{"compound": "monoclinic Y6As5Bi", "space_group": "No. 12", "system": "O_i[0], 36 atoms per supercell, pure elements as reference", "method": "DFT-LDA", "remark": "doubtful: it includes the strain energy of another functional's geometry", "energy of formation [eV]": -2.4}
{"compound": "rhombohedral Sc2SbTe (11-20)", "space_group": "No. 160", "system": "4.0-Å-thick slab", "method": "rev-vdW-DF2", "remark": "doubtful: it includes the strain energy of another functional's geometry", "γ_surf [J m-2]": 0.9}